Computed values

FeCoB₂ (Amm2) / HSE06 / average DOS within approximately ±0.2 eV of the Fermi level: 0.209 states/eV per atom / spin polarization near E_F: -16.44 % / largest local spin magnetic moment μ_spin: 2.511 μB
ordered Si₀.₅Sn₀.₅ (Cm) / r2SCAN / average DOS within approximately ±0.2 eV of the Fermi level: 0.033 states/eV per atom
Fe9Ge (C2/m), at 5 GPa / HSE06 / average DOS within approximately ±0.2 eV of the Fermi level: 0.342 states/eV per atom / spin polarization near E_F: -33.49 % / largest local spin magnetic moment μ_spin: 3.040 μB
W₃V₂TaC₃ (P3m1), cell parameters taken from TaNb₂W₃C₃ / HSE06 / average DOS within approximately ±0.2 eV of the Fermi level: 0.348 states/eV per atom
AlZn₂MgCa (I-4m2), (001) plane strained biaxially by +1.5%, remaining dimensions unchanged / HSE06 / average DOS within approximately ±0.2 eV of the Fermi level: 0.406 states/eV per atom / energy relative to the unstrained structure: 3.070 meV atom⁻¹ / avg. in-plane stress (+ = tension): 1.485 GPa
In₂Al₂N₂PAs (Pmm2) / HSE06 / average DOS within approximately ±0.2 eV of the Fermi level: 0.081 states/eV per atom
Ga₂Pt₂LuSr (P-3m1) / vdW-DF / average DOS within approximately ±0.2 eV of the Fermi level: 0.524 states/eV per atom
TaHf₃CN₃ (Pm-3m), cell parameters taken from Hf₃ZrCN₃ / AM05 / average DOS within approximately ±0.2 eV of the Fermi level: 0.302 states/eV per atom
ZrHf₂S₃Te₃ (P3m1) / r²SCAN+rVV10 / average DOS within approximately ±0.2 eV of the Fermi level: 0.217 states/eV per atom
FeV₂ (P-3m1), under 5 GPa / r²SCAN-L / average DOS within approximately ±0.2 eV of the Fermi level: 0.518 states/eV per atom
ordered Sc₀.₅Ga₀.₅BN₂ (Cmmm) / AM05 / average DOS within approximately ±0.2 eV of the Fermi level: 0.167 states/eV per atom
AlTi₂Si (P4/mmm) / PBEsol / average DOS within approximately ±0.2 eV of the Fermi level: 0.630 states/eV per atom / mean Fermi velocity ⟨v_F⟩: 4.914 10⁵ m/s / G_VRH: 83.41 GPa / polycrystalline Young's modulus (Hill): 208.3 GPa / second-order elastic constant C11: 199.1 GPa / second-order elastic constant C12: 115.3 GPa
Al₄N₃As (Pmm2) / r2SCAN / average DOS within approximately ±0.2 eV of the Fermi level: 0.100 states/eV per atom
MgSn2Se3 (P-3m1) / TPSS / average DOS within approximately ±0.2 eV of the Fermi level: 0.031 states/eV per atom
BaZnAl3 (I-4m2) / LDA / average DOS within approximately ±0.2 eV of the Fermi level: 0.325 states/eV per atom
nickel monosilicide (NiSi) (P4/nmm), cell parameters taken from PdSi / r2SCAN / average DOS within approximately ±0.2 eV of the Fermi level: 0.371 states/eV per atom / mean Fermi velocity ⟨v_F⟩: 5.250 10⁵ m/s
SnZnInLa (Pmmm) / PBEsol / average DOS within approximately ±0.2 eV of the Fermi level: 0.482 states/eV per atom / G_VRH: 33.94 GPa / polycrystalline Young's modulus (Hill): 85.91 GPa / direction-averaged Drude plasma frequency: 5.625 eV / ⟨ρλ⟩ (orientational average): 12.46 10⁻¹⁶ Ω m² / Poisson's ratio ν_H in the Hill approximation: 0.266
Pt₂LuSi₂ (I4/mmm), cell parameters taken from LuCr₂Si₂ / OFR2 / average DOS within approximately ±0.2 eV of the Fermi level: 0.377 states/eV per atom
Sc₂AsTe (R3m) / r²SCAN+SOC / average DOS within approximately ±0.2 eV of the Fermi level: 0.557 states/eV per atom / mean Fermi velocity ⟨v_F⟩: 3.314 10⁵ m/s
YMg₆Ca (P-6m2) / r²SCAN+SOC / average DOS within approximately ±0.2 eV of the Fermi level: 0.687 states/eV per atom
ordered TaTiGe₀.₅Si₀.₅ (P4mm) / rSCAN / average DOS within approximately ±0.2 eV of the Fermi level: 0.538 states/eV per atom
CaMgIn (P4/nmm), at 2 GPa / LDA (remark: doubtful) / average DOS within approximately ±0.2 eV of the Fermi level: 0.416 states/eV per atom
Mo₅Nb₂Ta (I4/mmm) / HSE06 / average DOS within approximately ±0.2 eV of the Fermi level: 0.453 states/eV per atom
Pt₄LaBa (F-43m), cell parameters taken from CaLaPt₄ / PBEsol / average DOS within approximately ±0.2 eV of the Fermi level: 0.619 states/eV per atom / direction-averaged Drude plasma frequency: 4.198 eV / ⟨ρλ⟩ (orientational average): 11.91 10⁻¹⁶ Ω m²
Zn₄NiY (P-6m2) / OFR2 / average DOS within approximately ±0.2 eV of the Fermi level: 0.550 states/eV per atom
Ga₂Mn₂Ge (P-3m1) / HSE06 / average DOS within approximately ±0.2 eV of the Fermi level: 0.299 states/eV per atom / spin polarization near E_F: -0.64 % / largest local spin magnetic moment μ_spin: 4.133 μB
Ta₄CN (P-3m1) / vdW-DF-C09 / average DOS within approximately ±0.2 eV of the Fermi level: 0.355 states/eV per atom
palladium diantimonide (PdSb₂) (Pnnm), +2.4% axial strain along [010] at fixed cross-section / WC / average DOS within approximately ±0.2 eV of the Fermi level: 0.414 states/eV per atom / energy relative to the unstrained structure: 7.762 meV atom⁻¹ / uniaxial stress (tension positive): 3.946 GPa
CdRuMg₂ (Imm2), cell parameters taken from Mg₂RuIn / PBEsol+SOC / average DOS within approximately ±0.2 eV of the Fermi level: 0.575 states/eV per atom / mean Fermi velocity ⟨v_F⟩: 4.204 10⁵ m/s
ordered Nb₀.₂Ta₀.₈ (I4/mmm), cell parameters taken from NbW₄ / MS-B86bl / average DOS within approximately ±0.2 eV of the Fermi level: 1.196 states/eV per atom
dinickel boride (Ni₂B) (C2/m) / r²SCAN+rVV10 / average DOS within approximately ±0.2 eV of the Fermi level: 0.442 states/eV per atom
ordered PbSi₀.₅Ge₁.₅ (P3m1) / PBEsol / average DOS within approximately ±0.2 eV of the Fermi level: 0.151 states/eV per atom / G_VRH: 24.99 GPa / polycrystalline Young's modulus (Hill): 64.21 GPa / second-order elastic constant C11: 84.53 GPa / second-order elastic constant C12: 32.30 GPa / second-order elastic constant C13: 30.43 GPa